Task: estimate the rev-vdW-DF2 result for COOH adsorbed on Mo(110) precovered with 1.1 PhMe per nm² (slab area 1.75 × 10⁻¹⁴ cm² per cell).
Answer: shortest bond from adsorbate O to surface Mo 2.20 Å, shortest bond from adsorbate C to surface Mo 2.16 Å, O-C bond length within the adsorbate 1.37 Å and O-H bond length within the adsorbate 0.98 Å